Calculated properties

β-lithium iron(II) phosphate, copper-on-iron substitution, substituted fraction x = 1/4 by DFT-r2SCAN (remark: doubtful: the reference from which the result counts may be unsound) => substitution energy E_sub 1.08 eV
cubic Cr4CoGaS8 (space group F-43m), phosphorus-on-sulfur substitution (next to 1 Co and 3 Cr), substituted fraction x = 1/32 by r2SCAN+rVV10 => net spin magnetic moment per cell 57 μB, maximum local spin moment 2.947 μB
monoclinic Ta10W (space group C2/m), (001) slab, 18.5 Å slab by DFT-HSE06 => density of states within about 0.2 eV of the Fermi energy 0.957 states/eV per atom
SrCa2PSb (space group P4mm) by DFT-PBEsol => elastic constant C44 11.25 GPa, isotropic Poisson ratio (VRH) 0.257, polycrystalline P-wave velocity 4.088 km/s, speed of sound (shear waves, polycrystal) 2.337 km/s, Debye temperature from elastic constants 239.5 K
hexagonal ZrCuSn (space group P-6m2), (11-20) slab, 4.4 Å slab by HISS => calculated Eg 0.00 eV
tetragonal Pd8Cu (space group I4/mmm), (110) slab, 11.5 Å slab by DFT-r2SCAN => E_surf 1.71 J m-2
In5N2AsSb2 (space group Cm), (010) surface, 6.0 Å film by N12 => valence band maximum below the vacuum level 4.52 eV
ScNbCo2Sb2 (space group Pmn21), (100) surface, 10.5 Å film by DFT-HSE06 => calculated direct band gap 0.569 eV
trigonal SrCuO6I (space group P312), (11-20) slab, 10.3 Å slab by HISS => calculated Eg 3.00 eV
rhombohedral MnB2TiO6 (space group R-3), aluminum-on-boron substitution, with 12.5% aluminum by AK13 => net spin magnetic moment per cell 20 μB, maximum local spin moment 4.662 μB
Ba3Ca (space group P4/mmm), (110) surface, 10.1 Å film by DFT-HSE06 => work function 2.42 eV
tetragonal SrIrGe3 (space group I4mm) by DFT-HSE06 => density of states within about 0.2 eV of the Fermi energy 0.286 states/eV per atom
triclinic PdTe4 (space group P-1) by rVV10 => density of states within about 0.4 eV of the Fermi energy 0.556 states/eV per atom
Ta4SnC2As (space group P-6m2) by DFT-PBEsol => K0 203 GPa
tetragonal Hf2Ti2CN3 (space group P4/mmm) by DFT-r2SCAN => lattice parameter a 4.413 Å, lattice parameter c 4.432 Å
LaCu6In6 (space group C2/m), Sn substituting for In (site 2 of 3), 1 in 12 by DFT-PBEsol => density of states within about 0.4 eV of the Fermi energy 0.289 states/eV per atom
3R-copper indium oxide, erbium-on-indium substitution, substituted fraction x = 1/7 by r2SCAN0 (remark: doubtful) => calculated maximum gap around the Fermi energy 2.922 eV, calculated HOMO-LUMO gap 2.922 eV
Nb2RuPd5 (space group Pbam) by DFT-r2SCAN => lattice parameter a 5.611 Å, unit-cell edge length b 11.19 Å, lattice parameter c 3.857 Å
tetragonal YPt2Pd (space group P4/mmm), neutral palladium self-interstitial, periodic cell with 32 atoms by DFT-r2SCAN => density of states within about 0.4 eV of the Fermi energy 0.502 states/eV per atom
monoclinic ordered Ba0.25Sr0.5Ca0.25Se (space group P2/m) by DFT-HSE06 => lattice parameter a 7.707 Å, unit-cell edge length b 4.450 Å, lattice parameter c 7.714 Å
monoclinic Sn4GeSi9 (space group Cm), neutral interstitial oxygen atom, 42-atom cell, μi = μi(pure element) by DFT-r2SCAN (remark: doubtful: a reported test of magnetic order or of stability may not show what is said of it) => formation enthalpy -2.84 eV
OsCl4 (space group Cmmm), V substituting for Os, 1 in 6 by DFT (LDA) (remark: doubtful: it includes the strain energy of another functional's geometry) => substitution energy E_sub -3.71 eV
tetragonal Ti3Ru (space group P4/mmm), (110) slab, 8.6 Å slab by DFT-PBEsol => E_surf 2.09 J m-2
VRh3 (space group Pm-3m), Si substituting for Rh, 1 in 24 by DFT-r2SCAN => lattice parameter a 3.770 Å, average bond length at the dopant site (12 nearest neighbors) 2.662 Å, relative change in volume per atom -0.281 %
tetragonal CaNiN (calcium nickel nitride) (space group P4_2/mmc), phosphorus-on-nitrogen substitution, substituted fraction x = 1/8 by DFT-PBEsol => density of states within about 0.4 eV of the Fermi energy 0.490 states/eV per atom
trigonal ordered InTe0.5Se0.5 (space group P-3m1), 2D sheet, 2L by r2SCAN+D3(BJ) => mh* (harmonic average over directions) 1.693 m0
tetragonal VPd12Ag3 (space group P4/mmm), neutral vanadium antisite on the silver site (site 1 of 2), periodic cell with 32 atoms by DFT-r2SCAN => average outward relaxation of the first-neighbor shell around the defect -0.046 Å, maximum host-atom displacement Δr_max 0.071 Å
AgCuFe2O4 (space group P-6m2) by DFT-HSE06 => calculated maximum gap around the Fermi energy 1.605 eV, calculated HOMO-LUMO gap 1.605 eV, maximum local spin moment 4.218 μB
Sr4Li3AgTe4F4 (space group I-42m) by DFT-r2SCAN => volume 22.3 Å^3/atom
Ta2NbMoB4 (space group Amm2), neutral H interstitial, 24-atom cell, from the pure elements by r2SCAN+SOC => formation enthalpy 0.91 eV
monoclinic ordered SrNa2Se1.5S0.5 (space group Cm) by BEEF-vdW => energy relative to the composition-weighted average of SrNa2S2 and SrNa2Se2 in their P-3m1 forms 4.504 meV/atom
orthorhombic CoCrP2 (space group Pmc2_1), neutral interstitial oxygen atom, periodic cell with 32 atoms by DFT-PBEsol => density of states within about 0.4 eV of the Fermi energy 0.690 states/eV per atom, spin polarisation of the electronic states near the Fermi level -2.18 %, net spin magnetic moment per cell 5.046 μB, maximum local spin moment 0.873 μB